Computed values

When the (0001) surface of MgPd3O7 (R-3) is calculated with r2SCAN+rVV10, the surface energy σ is 0.5 J m⁻².